{"formula": "m-ZrO₂", "case": "Ir_Zr defect, charge 0, spin 1/2, about C1 symmetry, nucleus: Ir with 6 O at 1.94 to 2.12 Å, part of the defect and with the most spin", "xc": "DD-PBE0 on HSE06 geometries", "remark": "transition-metal guests' couplings missed their lab check; much of the isotropic part may be the PAW potential's error; the PAW potential made test molecules' isotropic parts too large; the orbital term is left out, and may be large; the isotropic part lacks core polarization", "Fermi contact hyperfine coupling of ¹⁹³Ir [MHz]": -60.6}
{"formula": "β-Si₃N₄", "case": "Ir_Si defect, charge -2, spin 1/2, about C1 symmetry, nucleus: Ir with 5 N at 2.01 to 2.43 Å, part of the defect and with the most spin", "xc": "DD-PBE0 on HSE06 geometries", "remark": "transition-metal guests' couplings missed their lab check; the ground state is unsure; much of the isotropic part may be the PAW potential's error; the PAW potential made test molecules' isotropic parts too large; the orbital term is left out, and may be large; the isotropic part lacks core polarization", "Fermi contact hyperfine coupling of ¹⁹³Ir [MHz]": 0.79}